Relaxed structures from a DFT study of a Si dangling bond (backed by two Si and one Ge, a centre of the Pb family) near the interface of SiO2 on Si0.75Ge0.25(001) strained to Si

They can include metastable forms and reference structures, such as a clean host or a free molecule. Learned potentials proposed many of the starting structures, and made any amorphous part.

A reaction's end (Ge20H9NO69Si113), relaxed in r2SCAN:
212
Lattice="10.8886 0 0 0 10.8886 0 0.5327 0.1803 30.2467" pbc="T T T"
O 2.818 8.207 0.143
O 8.328 2.72 0.236
Si 4.42 4.122 0.634
Si 1.663 7.111 0.589
Si 3.942 9.327 0.62
Si 1.295 1.286 0.707
Si 7.459 7.387 0.746
Si 9.15 9.113 0.738
Si 7.255 1.574 0.756
Si 9.446 3.786 0.825
Si 2.818 5.421 1.832
Si 5.585 8.209 1.929
Si 2.837 0.048 1.966
Si 8.325 5.533 1.956
Si 0.1 8.211 1.959
Si 5.691 2.777 2.052
Si 8.293 10.857 2.086
Si 0.046 2.61 2.166
Si 4.205 6.782 3.246
Si 4.219 1.413 3.32
Si 1.501 4.077 3.302
Si 1.473 9.564 3.334
Si 7.005 4.162 3.391
Si 9.701 6.815 3.366
Si 6.851 9.558 3.396
Si 9.611 1.286 3.511
Si 2.869 8.177 4.641
Si 2.872 2.768 4.699
Ge 0.138 5.416 4.746
Ge 5.531 5.454 4.733
Si 8.293 8.194 4.699
Si 8.31 2.764 4.772
Ge 0.122 10.828 4.831
Ge 5.507 10.916 4.78
Ge 1.513 1.406 6.14
Si 4.184 4.087 6.144
Ge 1.532 6.841 6.115
Ge 6.938 6.85 6.134
Si 4.148 9.506 6.129
Ge 6.926 1.417 6.165
Si 9.658 4.068 6.169
Si 9.604 9.485 6.179
Si 11.006 2.733 7.548
Si 5.537 2.761 7.535
Si 8.294 5.437 7.508
Si 2.86 5.454 7.529
Si 5.535 8.201 7.519
Si 10.996 8.158 7.516
Si 2.833 10.878 7.517
Si 8.284 10.893 7.535
Si 4.174 1.382 8.856
Si 9.625 1.378 8.906
Si 1.502 4.077 8.883
Si 6.934 4.091 8.883
Si 4.191 6.839 8.899
Si 9.642 6.798 8.867
Si 1.461 9.523 8.874
Si 6.907 9.543 8.885
Si 8.289 8.169 10.207
Si 2.866 2.737 10.252
Si 8.278 2.752 10.278
Ge 5.556 5.442 10.276
Ge 10.989 5.411 10.261
Si 2.832 8.211 10.261
Ge 5.508 10.912 10.26
Ge 10.974 10.864 10.287
Si 9.574 9.482 11.647
Ge 1.519 1.371 11.665
Ge 6.868 1.425 11.693
Si 4.195 4.068 11.673
Si 9.632 4.071 11.687
Ge 1.488 6.812 11.662
Ge 6.963 6.838 11.674
Si 4.146 9.572 11.676
Si 11.008 2.713 13.021
Si 2.891 5.443 13.035
Si 10.926 8.127 13.016
Si 5.535 8.226 12.978
Si 8.182 10.824 12.985
Si 8.314 5.443 13.08
Si 2.835 10.906 13.131
Si 5.505 2.786 13.15
Si 9.59 1.276 14.235
Si 1.44 9.413 14.343
Si 1.503 4.088 14.356
Si 4.247 6.879 14.351
Si 6.817 9.533 14.429
Si 6.951 4.141 14.478
Si 9.612 6.82 14.485
Si 4.159 1.421 14.558
Si 10.89 10.745 15.577
Si 8.345 2.655 15.663
Si 2.89 8.195 15.724
Ge 11.073 5.444 15.791
Ge 5.749 5.741 15.829
Si 8.227 8.238 15.794
Si 2.976 3.028 15.873
Ge 5.488 10.874 15.94
O 1.029 0.925 16.292
Si 10.009 3.668 16.942
Si 7.259 1.167 17.098
Si 4.173 4.617 17.063
Si 1.815 6.614 17.078
Si 9.388 9.771 17.079
Si 3.728 9.764 17.343
Si 0.726 2.062 17.406
O 2.24 2.695 17.39
Ge 6.853 7.234 17.483
O 2.997 5.615 17.639
O 8.345 10.933 17.625
H 2.301 9.822 17.83
H 3.315 1.37 18.025
O 4.938 3.945 18.346
H 9.577 4.02 18.307
N 3.846 0.601 18.447
O 6.743 2.016 18.415
O 1.06 7.217 18.393
O 9.957 8.994 18.413
H 4.794 0.93 18.612
Si 5.257 8.604 18.652
O 11.201 1.272 18.762
Si 6.272 3.417 19.088
O 7.472 4.51 19.122
O 9.534 6.439 19.136
Si 10.596 7.68 19.128
Si 7.95 6.067 19.35
H 3.424 0.442 19.359
O 5.931 9.845 19.544
O 4.754 7.527 19.803
Si 10.921 1.229 20.347
O 5.83 3.078 20.596
O 11.02 8.116 20.631
O 9.337 1.154 20.728
O 0.676 2.571 20.943
O 0.721 10.751 20.914
O 7.737 6.348 20.953
Si 5.68 10.359 21.065
O 4.692 0.752 21.161
O 3.264 2.909 21.26
Si 4.569 7.632 21.411
Si 4.74 2.338 21.522
Si 10.966 9.415 21.588
O 1.606 4.932 21.653
O 7.08 10.846 21.664
Si 1.794 3.315 21.828
O 3.039 7.245 21.756
Si 8.637 0.243 21.886
O 4.957 9.148 21.866
O 9.404 9.711 21.913
O 5.522 6.616 22.218
Si 7.043 6.112 22.403
Si 2.332 6.044 22.578
O 7.06 4.552 22.867
O 5.241 2.577 23.037
O 0.856 9.128 22.966
O 8.787 0.994 23.299
O 1.554 2.8 23.336
O 3.482 5.221 23.364
O 7.726 6.989 23.583
O 1.334 6.66 23.683
Si 6.26 3.538 23.857
H 2.015 3.216 24.073
Si 0.689 8.061 24.168
O 10.032 7.789 24.467
Si 8.121 1.221 24.747
O 7.246 2.584 24.705
O 5.403 4.428 24.903
Si 3.953 5.131 24.898
Si 8.602 7.243 24.922
O 7.204 10.816 25.14
O 1.387 8.629 25.49
O 2.805 4.195 25.567
O 4.041 6.599 25.553
O 8.751 5.835 25.727
O 9.343 1.433 25.78
O 7.967 8.38 25.894
O 5.449 8.845 25.941
Si 6.894 9.571 26.145
H 2.83 10.624 26.073
O 0.773 2.713 26.386
Si 4.546 7.685 26.648
Si 2.15 9.46 26.649
Si 10.175 2.258 26.885
Si 2.05 3.582 26.858
O 9.368 3.633 27.206
Si 8.977 5.211 27.207
O 3.256 8.432 27.282
O 3.111 2.623 27.606
O 5.278 4.17 27.648
O 6.936 10.199 27.643
O 1.635 4.813 27.807
O 5.398 6.852 27.756
O 1.081 9.978 27.752
O 10.184 6.055 27.917
O 5.38 1.463 27.956
O 7.6 5.379 28.028
O 10.377 1.23 28.127
Si 4.574 2.831 28.256
Si 6.021 5.462 28.32
Si 6.16 0.25 28.712
Si 0.581 5.557 28.779
Si 11.038 10.788 28.797
O 9.923 9.775 29.407
O 1.379 6.763 29.5
O 5.106 10.213 29.524
H 7.71 7.335 29.557
O 7.224 0.955 29.693
O 4.442 3.121 29.844
O 10.918 4.477 29.837
O 5.776 5.377 29.927
H 2.348 2.429 29.98
O 1.002 0.339 30.093

A reaction's end (Ge20H9NO69Si113), relaxed in r2SCAN:
212
Lattice="10.8886 0 0 0 10.8886 0 0.5327 0.1803 30.2467" pbc="T T T"
O 2.824 8.198 0.146
O 8.334 2.71 0.237
Si 4.415 4.111 0.629
Si 1.669 7.101 0.589
Si 3.944 9.32 0.622
Si 1.291 1.276 0.701
Si 7.461 7.376 0.747
Si 9.152 9.1 0.738
Si 7.258 1.564 0.75
Si 9.451 3.775 0.83
Si 2.823 5.413 1.835
Si 5.589 8.203 1.93
Si 2.836 0.041 1.963
Si 5.693 2.768 2.045
Si 8.329 5.524 1.956
Si 0.105 8.202 1.957
Si 8.299 10.849 2.082
Si 0.052 2.601 2.169
Si 4.211 6.776 3.246
Si 4.222 1.406 3.316
Si 1.507 4.07 3.304
Si 1.476 9.556 3.333
Si 7.007 4.153 3.386
Si 9.707 6.807 3.364
Si 6.858 9.552 3.394
Si 9.616 1.276 3.51
Si 2.877 8.174 4.64
Si 2.881 2.764 4.698
Ge 0.146 5.412 4.745
Ge 5.54 5.449 4.731
Si 8.303 8.19 4.697
Si 8.316 2.758 4.768
Ge 0.129 10.823 4.83
Ge 5.515 10.912 4.776
Ge 1.521 1.402 6.137
Si 4.194 4.083 6.143
Ge 1.54 6.838 6.114
Ge 6.949 6.845 6.131
Si 4.16 9.503 6.125
Ge 6.934 1.414 6.162
Si 9.666 4.064 6.164
Si 9.613 9.481 6.178
Si 11.017 2.734 7.544
Si 5.55 2.761 7.535
Si 8.307 5.434 7.506
Si 2.872 5.453 7.527
Si 5.548 8.198 7.514
Si 11.008 8.157 7.516
Si 2.848 10.878 7.511
Si 8.296 10.892 7.532
Si 4.183 1.386 8.854
Si 9.638 1.379 8.902
Si 1.513 4.08 8.881
Si 6.95 4.089 8.883
Si 4.207 6.836 8.897
Si 9.654 6.797 8.865
Si 1.483 9.521 8.868
Si 6.917 9.542 8.881
Si 8.299 8.17 10.203
Si 2.879 2.745 10.253
Si 8.295 2.753 10.279
Ge 5.573 5.441 10.276
Ge 11.004 5.417 10.262
Si 2.853 8.21 10.259
Ge 5.519 10.915 10.253
Ge 11.003 10.872 10.272
Si 9.604 9.489 11.618
Ge 1.534 1.38 11.667
Ge 6.875 1.426 11.686
Si 4.212 4.072 11.677
Si 9.652 4.074 11.687
Ge 1.514 6.812 11.663
Ge 6.976 6.839 11.676
Si 4.163 9.575 11.673
Si 8.218 10.828 12.947
Si 11.035 2.73 13.029
Si 2.912 5.444 13.049
Si 10.946 8.139 12.996
Si 5.557 8.241 12.98
Si 8.331 5.443 13.079
Si 2.861 10.919 13.128
Si 5.514 2.783 13.156
Si 9.582 1.303 14.211
Si 1.426 9.462 14.328
Si 1.552 4.072 14.386
Si 4.269 6.892 14.357
Si 6.891 9.533 14.396
Si 6.957 4.146 14.475
Si 9.649 6.827 14.463
Si 4.176 1.416 14.581
Si 10.859 10.782 15.563
Si 8.344 2.661 15.665
Si 2.82 8.167 15.694
Ge 11.096 5.455 15.777
Ge 5.761 5.74 15.837
Si 8.272 8.223 15.779
Si 2.995 2.989 15.948
Ge 5.589 10.884 15.89
O 0.957 1 16.28
Si 9.995 3.718 16.925
Si 7.285 1.165 17.124
Si 4.196 4.609 17.083
Si 1.814 6.595 17.113
Si 3.995 9.568 17.125
Si 9.403 9.765 17.075
H 2.186 0.131 17.435
Si 0.697 2.127 17.427
O 2.228 2.693 17.436
Ge 6.968 7.164 17.487
O 3.022 5.622 17.645
O 8.361 10.918 17.636
N 2.873 10.528 17.984
H 9.55 4.094 18.274
O 6.781 2.018 18.424
O 4.998 3.989 18.358
O 1.095 7.22 18.432
O 9.977 8.969 18.39
Si 5.39 8.536 18.639
O 11.102 1.312 18.743
H 3.172 0.196 18.772
Si 6.298 3.401 19.11
O 7.523 4.469 19.182
O 9.592 6.424 19.201
Si 10.622 7.688 19.156
Si 8.012 6.019 19.385
O 5.934 9.858 19.484
O 4.854 7.496 19.802
H 2.667 9.35 20.059
Si 10.848 1.316 20.337
O 5.813 3.075 20.602
O 11.021 8.181 20.642
O 9.265 1.261 20.724
H 2.82 9.608 20.736
O 0.627 2.669 20.88
O 0.621 10.853 20.947
O 4.598 0.764 21.036
O 7.752 6.329 20.973
Si 5.636 10.409 20.984
O 3.225 2.957 21.243
Si 4.62 7.649 21.404
Si 4.683 2.329 21.474
O 1.592 5 21.615
Si 10.889 9.491 21.579
O 7.003 10.976 21.602
O 3.088 7.263 21.735
Si 8.566 0.306 21.844
Si 1.754 3.379 21.785
O 5.015 9.17 21.833
O 9.303 9.753 21.819
O 5.545 6.638 22.251
Si 7.05 6.089 22.42
Si 2.335 6.092 22.549
O 7.022 4.524 22.865
O 5.191 2.532 23
O 0.747 9.218 22.977
O 8.756 0.98 23.292
O 1.473 2.862 23.287
O 3.447 5.237 23.355
O 1.336 6.744 23.631
O 7.762 6.946 23.595
Si 6.206 3.494 23.828
H 1.948 3.247 24.031
Si 0.671 8.118 24.157
O 10.039 7.797 24.523
Si 8.09 1.203 24.739
O 7.187 2.546 24.69
O 5.351 4.381 24.881
Si 3.92 5.117 24.884
Si 8.611 7.223 24.943
O 7.195 10.785 25.138
O 2.761 4.189 25.547
O 1.414 8.689 25.454
O 4.032 6.574 25.56
O 8.766 5.815 25.744
O 9.31 1.437 25.772
O 7.943 8.347 25.91
O 5.43 8.83 25.943
Si 6.88 9.547 26.146
H 2.868 10.644 26.131
O 0.756 2.689 26.387
Si 4.532 7.666 26.648
Si 2.161 9.47 26.654
Si 2.033 3.566 26.847
Si 10.155 2.241 26.882
O 9.363 3.618 27.23
Si 8.977 5.197 27.226
O 3.24 8.41 27.283
O 3.108 2.618 27.587
O 5.277 4.163 27.644
O 6.925 10.184 27.643
O 1.624 4.795 27.803
O 5.39 6.843 27.76
O 1.078 9.966 27.754
O 10.177 6.042 27.943
O 5.375 1.456 27.956
O 7.595 5.373 28.037
O 10.354 1.205 28.118
Si 4.568 2.825 28.246
Si 6.015 5.454 28.32
Si 6.157 0.242 28.709
Si 0.585 5.542 28.786
Si 11.028 10.774 28.794
O 9.921 9.755 29.407
O 1.389 6.746 29.502
O 5.103 10.21 29.527
H 7.711 7.326 29.558
O 7.226 0.946 29.688
O 4.431 3.117 29.835
O 10.934 4.462 29.851
O 5.77 5.369 29.927
H 2.345 2.415 29.97
O 0.986 0.335 30.092

A reaction's end (Ge20H9NO69Si113), relaxed in r2SCAN:
212
Lattice="10.8886 0 0 0 10.8886 0 0.5327 0.1803 30.2467" pbc="T T T"
O 2.823 8.198 0.147
O 8.334 2.71 0.241
Si 4.404 4.117 0.636
Si 1.665 7.105 0.594
Si 3.944 9.32 0.626
Si 1.291 1.275 0.704
Si 9.15 9.103 0.748
Si 7.256 1.566 0.755
Si 9.449 3.78 0.831
Si 7.461 7.378 0.758
Si 2.818 5.418 1.845
Si 5.589 8.205 1.938
Si 2.837 0.041 1.967
Si 5.689 2.771 2.047
Si 8.33 5.524 1.964
Si 0.105 8.205 1.966
Si 8.299 10.852 2.09
Si 0.056 2.607 2.169
Si 4.225 1.405 3.321
Si 1.508 4.071 3.313
Si 4.212 6.779 3.256
Si 1.48 9.557 3.341
Si 7.007 4.152 3.392
Si 9.709 6.806 3.372
Si 6.861 9.553 3.402
Si 9.622 1.28 3.513
Si 2.885 2.763 4.705
Ge 5.543 5.45 4.739
Si 2.881 8.176 4.652
Si 8.306 8.189 4.704
Si 8.321 2.759 4.775
Ge 0.149 5.412 4.756
Ge 0.134 10.825 4.837
Ge 5.52 10.913 4.783
Ge 1.53 1.4 6.147
Ge 1.545 6.835 6.125
Ge 6.955 6.843 6.14
Si 4.168 9.505 6.137
Ge 6.941 1.411 6.171
Si 4.2 4.081 6.151
Si 9.672 4.062 6.176
Si 9.62 9.48 6.184
Si 5.558 2.76 7.543
Si 2.879 5.449 7.536
Si 8.314 5.434 7.517
Si 5.556 8.197 7.526
Si 11.014 8.157 7.525
Si 2.861 10.882 7.527
Si 8.304 10.888 7.541
Si 0.138 2.73 7.555
Si 4.196 1.393 8.875
Si 9.651 1.37 8.911
Si 1.524 4.074 8.893
Si 6.959 4.084 8.892
Si 4.216 6.83 8.906
Si 9.66 6.797 8.878
Si 1.498 9.515 8.874
Si 6.928 9.54 8.894
Si 8.306 8.167 10.222
Si 8.307 2.746 10.284
Si 2.895 2.755 10.281
Ge 5.583 5.434 10.285
Ge 11.013 5.412 10.267
Si 2.864 8.203 10.269
Ge 5.535 10.916 10.268
Ge 11.021 10.862 10.279
Si 9.63 9.479 11.63
Ge 1.55 1.369 11.676
Ge 6.9 1.422 11.703
Si 4.231 4.086 11.715
Si 9.663 4.067 11.691
Ge 1.526 6.799 11.671
Ge 6.977 6.83 11.69
Si 4.176 9.57 11.68
Si 11.053 2.726 13.029
Si 10.957 8.11 13.011
Si 5.569 8.242 12.995
Si 8.263 10.831 12.958
Si 8.337 5.429 13.084
Si 2.928 5.471 13.091
Si 2.878 10.909 13.139
Si 5.534 2.773 13.175
Si 9.613 1.316 14.236
Si 1.434 9.444 14.328
Si 1.577 4.048 14.39
Si 4.256 6.959 14.42
Si 6.932 9.529 14.383
Si 6.974 4.142 14.497
Si 9.661 6.787 14.481
Si 4.227 1.374 14.59
Si 10.883 10.763 15.562
Si 8.358 2.65 15.696
Ge 11.098 5.39 15.789
Ge 5.747 5.744 15.832
Si 2.806 8.245 15.803
Si 8.274 8.193 15.776
Si 3.027 2.945 15.934
Ge 5.597 10.791 15.894
O 1.046 0.858 16.352
Si 10.053 3.625 16.97
Si 7.276 1.123 17.104
Si 4.189 4.59 17.063
Si 1.792 6.558 17.11
Si 9.404 9.742 17.051
Si 3.837 9.74 17.31
Si 0.781 2.021 17.449
O 2.284 2.647 17.435
H 3.395 0.258 17.5
Ge 6.899 7.198 17.472
O 3.015 5.599 17.635
O 8.38 10.897 17.635
O 4.982 3.959 18.339
H 9.638 4.011 18.331
O 6.773 1.984 18.411
O 10.038 8.957 18.364
O 1.051 7.105 18.469
Si 5.376 8.633 18.624
H 1.5 9.861 18.657
O 11.204 1.23 18.796
N 2.421 9.543 18.951
Si 6.29 3.376 19.074
O 7.505 4.461 19.121
Si 10.575 7.636 19.148
O 9.515 6.414 19.176
Si 7.933 6.021 19.356
H 2.308 8.632 19.385
O 6.039 9.861 19.527
H 2.711 10.207 19.666
O 4.779 7.585 19.773
Si 10.862 1.277 20.371
O 5.822 3.085 20.582
O 10.988 8.147 20.635
O 9.271 1.218 20.725
O 0.614 2.636 20.928
O 4.59 0.784 20.977
O 7.691 6.316 20.951
Si 5.639 10.438 20.989
O 0.62 10.798 20.987
O 3.217 2.975 21.204
Si 4.675 2.345 21.434
Si 4.573 7.696 21.38
O 1.578 4.995 21.623
Si 10.844 9.443 21.598
O 3.035 7.289 21.696
O 6.976 11.001 21.677
Si 1.758 3.374 21.791
O 4.91 9.231 21.803
O 9.259 9.717 21.812
Si 8.556 0.29 21.861
O 5.511 6.706 22.232
Si 7 6.106 22.405
Si 2.326 6.098 22.54
O 6.951 4.545 22.849
O 5.162 2.527 22.971
O 0.698 9.172 22.993
O 8.797 0.953 23.306
O 1.524 2.853 23.298
O 3.466 5.269 23.334
O 1.341 6.727 23.646
O 7.73 6.944 23.586
Si 6.172 3.485 23.808
H 1.975 3.269 24.042
Si 0.646 8.082 24.181
O 10.018 7.735 24.532
O 7.184 2.54 24.637
Si 8.091 1.203 24.733
O 5.316 4.343 24.884
Si 3.908 5.123 24.874
Si 8.572 7.203 24.944
O 7.19 10.79 25.133
O 2.725 4.219 25.527
O 1.376 8.669 25.476
O 4.046 6.574 25.555
O 9.293 1.453 25.781
O 8.707 5.799 25.753
O 7.927 8.349 25.9
O 5.418 8.842 25.946
Si 6.87 9.556 26.146
H 2.847 10.623 26.112
O 0.744 2.703 26.395
Si 4.531 7.668 26.65
Si 2.144 9.458 26.66
Si 2.024 3.582 26.841
Si 10.146 2.248 26.894
O 9.348 3.62 27.245
Si 8.963 5.198 27.237
O 3.229 8.4 27.279
O 3.117 2.639 27.561
O 5.288 4.172 27.649
O 6.92 10.195 27.64
O 1.627 4.806 27.808
O 5.394 6.851 27.761
O 1.076 9.966 27.765
O 10.18 6.048 27.92
O 5.369 1.463 27.965
O 10.35 1.202 28.12
O 7.598 5.382 28.074
Si 4.566 2.838 28.245
Si 6.014 5.464 28.335
Si 6.153 0.248 28.713
Si 0.579 5.552 28.783
Si 11.022 10.773 28.804
O 9.914 9.753 29.413
O 1.38 6.754 29.505
O 5.103 10.209 29.528
H 7.712 7.332 29.568
O 7.225 0.948 29.691
O 4.415 3.133 29.832
O 10.918 4.471 29.842
O 5.754 5.383 29.938
H 2.343 2.4 29.958
O 0.975 0.335 30.103

A reaction's end (Ge20H9NO69Si113), relaxed in r2SCAN:
212
Lattice="10.8886 0 0 0 10.8886 0 0.5327 0.1803 30.2467" pbc="T T T"
O 8.334 2.712 0.242
O 2.822 8.2 0.15
Si 4.416 4.115 0.631
Si 1.667 7.103 0.593
Si 3.942 9.322 0.627
Si 1.29 1.282 0.707
Si 7.46 7.38 0.75
Si 9.151 9.105 0.739
Si 7.257 1.568 0.757
Si 9.451 3.779 0.832
Si 2.822 5.415 1.839
Si 5.588 8.204 1.935
Si 2.833 0.042 1.967
Si 8.328 5.527 1.958
Si 0.102 8.205 1.96
Si 5.691 2.771 2.05
Si 8.296 10.851 2.087
Si 0.051 2.606 2.175
Si 4.22 1.407 3.32
Si 1.506 4.072 3.31
Si 4.21 6.777 3.251
Si 1.474 9.557 3.337
Si 7.006 4.155 3.39
Si 9.705 6.809 3.368
Si 6.856 9.553 3.4
Si 9.615 1.278 3.514
Si 2.874 8.173 4.644
Si 2.879 2.764 4.703
Ge 5.538 5.449 4.736
Si 8.3 8.189 4.702
Si 8.314 2.758 4.772
Ge 0.144 5.412 4.751
Ge 0.126 10.822 4.834
Ge 5.511 10.912 4.782
Ge 1.519 1.4 6.142
Si 4.193 4.083 6.148
Ge 1.538 6.837 6.12
Ge 6.946 6.843 6.137
Si 4.154 9.501 6.131
Ge 6.932 1.414 6.168
Si 9.663 4.062 6.17
Si 9.611 9.48 6.183
Si 11.012 2.729 7.549
Si 5.548 2.76 7.541
Si 8.303 5.431 7.512
Si 2.869 5.45 7.532
Si 5.543 8.196 7.519
Si 11.005 8.155 7.521
Si 2.842 10.875 7.52
Si 8.292 10.889 7.538
Si 4.182 1.382 8.858
Si 9.634 1.374 8.91
Si 1.511 4.074 8.883
Si 6.947 4.087 8.893
Si 4.203 6.833 8.903
Si 9.651 6.794 8.87
Si 1.474 9.519 8.879
Si 6.913 9.539 8.885
Si 8.293 8.165 10.206
Si 2.876 2.737 10.254
Si 8.292 2.747 10.288
Ge 5.568 5.439 10.286
Ge 11.002 5.41 10.262
Si 2.849 8.208 10.265
Ge 5.518 10.913 10.26
Ge 10.988 10.863 10.289
Si 9.582 9.479 11.638
Ge 1.533 1.371 11.669
Ge 6.875 1.419 11.7
Si 4.208 4.061 11.68
Si 9.653 4.069 11.691
Ge 1.509 6.805 11.662
Ge 6.973 6.838 11.685
Si 4.161 9.574 11.679
Si 11.038 2.722 13.03
Si 2.907 5.438 13.045
Si 10.934 8.12 12.997
Si 5.558 8.247 12.989
Si 8.197 10.816 12.983
Si 8.329 5.436 13.081
Si 2.856 10.912 13.136
Si 5.508 2.774 13.163
Si 9.593 1.292 14.216
Si 4.271 6.884 14.347
Si 1.416 9.443 14.317
Si 1.551 4.07 14.386
Si 6.956 4.137 14.473
Si 9.642 6.812 14.476
Si 6.847 9.539 14.452
Si 4.168 1.412 14.592
Si 10.87 10.766 15.567
Si 8.337 2.639 15.655
Si 2.798 8.132 15.675
Ge 11.079 5.421 15.789
Ge 5.772 5.745 15.826
Si 8.267 8.218 15.79
Si 3.004 3 15.944
Ge 5.513 10.882 15.973
O 1.01 0.933 16.303
Si 9.994 3.664 16.93
Si 7.284 1.159 17.131
Si 4.221 4.615 17.084
Si 1.808 6.562 17.105
Si 9.408 9.755 17.082
Si 3.89 9.498 17.189
Si 0.72 2.081 17.419
O 2.222 2.709 17.423
Ge 6.973 7.157 17.497
O 3.033 5.612 17.642
O 8.36 10.906 17.636
H 1.871 10.609 17.795
N 2.677 10.163 18.201
H 9.556 4.044 18.282
O 6.859 2.054 18.43
O 5.06 4.045 18.36
O 1.092 7.183 18.422
O 9.999 8.971 18.401
H 3.936 1.724 18.513
H 4.543 1.306 18.58
Si 5.375 8.512 18.634
O 11.152 1.273 18.751
Si 6.335 3.418 19.123
H 2.915 10.608 19.076
O 7.56 4.481 19.237
O 9.599 6.433 19.223
Si 10.645 7.684 19.161
Si 8.022 6.039 19.41
O 5.888 9.854 19.476
O 4.841 7.474 19.8
Si 10.893 1.274 20.344
O 5.829 3.058 20.6
O 11.072 8.167 20.645
O 9.31 1.202 20.723
O 0.65 2.634 20.893
O 0.698 10.815 20.94
O 7.747 6.381 20.99
Si 5.636 10.384 20.994
O 4.626 0.751 21.11
O 3.245 2.951 21.242
Si 4.593 7.632 21.396
Si 4.703 2.328 21.488
O 1.59 4.976 21.622
Si 10.951 9.468 21.593
O 7.042 10.882 21.581
O 3.055 7.259 21.716
Si 8.595 0.262 21.846
Si 1.773 3.358 21.793
O 4.961 9.159 21.816
O 9.37 9.731 21.855
O 5.522 6.634 22.253
Si 7.038 6.114 22.428
Si 2.325 6.08 22.548
O 7.035 4.546 22.864
O 5.206 2.558 23.012
O 0.807 9.197 22.993
O 8.738 0.975 23.281
O 1.506 2.838 23.296
O 3.453 5.243 23.352
O 1.329 6.716 23.642
O 7.723 6.975 23.616
Si 6.222 3.519 23.834
H 1.975 3.234 24.038
Si 0.676 8.096 24.167
O 10.028 7.798 24.487
Si 8.093 1.214 24.735
O 7.206 2.568 24.691
O 5.366 4.409 24.884
Si 3.927 5.131 24.882
Si 8.605 7.24 24.945
O 7.193 10.804 25.148
O 1.39 8.642 25.491
O 2.775 4.198 25.55
O 4.031 6.59 25.556
O 8.765 5.831 25.745
O 9.325 1.443 25.756
O 7.964 8.372 25.92
O 5.443 8.835 25.944
H 2.841 10.627 26.093
Si 6.887 9.562 26.154
O 0.763 2.699 26.382
Si 4.54 7.674 26.648
Si 2.153 9.46 26.657
Si 2.039 3.574 26.846
Si 10.162 2.248 26.872
O 9.365 3.623 27.217
Si 8.979 5.202 27.222
O 3.252 8.423 27.288
O 3.109 2.622 27.59
O 5.28 4.163 27.645
O 6.928 10.192 27.652
O 1.627 4.801 27.804
O 5.395 6.844 27.757
O 1.086 9.972 27.764
O 10.18 6.045 27.942
O 5.373 1.457 27.961
O 7.598 5.373 28.038
O 10.356 1.209 28.108
Si 4.568 2.828 28.249
Si 6.018 5.455 28.32
Si 6.155 0.247 28.716
Si 0.585 5.544 28.787
Si 11.028 10.782 28.795
O 9.919 9.763 29.408
O 1.389 6.749 29.505
O 5.103 10.213 29.534
H 7.709 7.328 29.561
O 7.223 0.953 29.695
O 4.431 3.121 29.838
O 10.933 4.463 29.851
O 5.771 5.372 29.928
H 2.348 2.42 29.978
O 0.978 0.348 30.095
